First-principles data

At the GGA-PBEsol level, RbSrSbCl6 (space group P312, No. 149) shows an elastic stiffness constant C33 of 9.78 GPa, an elastic stiffness constant C44 of 5.53 GPa, a Poisson's ratio (Voigt–Reuss–Hill average) of 0.333, a longitudinal wave velocity of the polycrystalline aggregate of 2.575 km s⁻¹, a vt (polycrystal) of 1.288 km s⁻¹ and a Debye temperature from elastic constants of 131.5 K.